Calculated properties

compound	system	method	remark	result
glassy SiO2	one Kr atom, at one cell's lowest site, centred 3.05 Å from the nearest atom of the undisturbed glass, closest contact Kr to O 3.13 Å, at rest	r2SCAN+rVV10	a learned potential made the glass	Bader atomic charge Q(Kr) 0.02 e; Δr_max of the host atoms 0.09 Å; strain energy E_strain of the host glass 0.03 eV
free-standing HfO2 slab (parent phase: monoclinic P21/c, orientation: (111), cation layers: 8)	with 4 × (O replaced by 2 F) on each face per 49 Å² cell	r2SCAN+rVV10	not checked against measurements; the k-mesh can miss a band edge	electron affinity from the bulk CBM, averaged over both surfaces 5.40 eV